DFT results

Compound  System  Functional  Closest O(ads)–Al(surf) contact [Å]  Intramolecular C–C bond length of the adsorbed species [Å]  d<sub>max</sub>(Ni-O) within the adsorbate [Å]  d(C–O) in the adsorbate [Å]  d<sub>max</sub>(Ni-N) within the adsorbate [Å]  d<sub>max</sub>(C-N) within the adsorbate [Å]
Ni(dmap)2 adsorbed on Al/Ni-terminated NiAl(110) precovered with 1.8 CH3CH(CH2)CH3 per nm²  1.64 nm² cell, dmap: 1-dimethylamino-2-propoxide  rev-vdW-DF2  1.84  1.52  2.05  1.43  2.23  1.49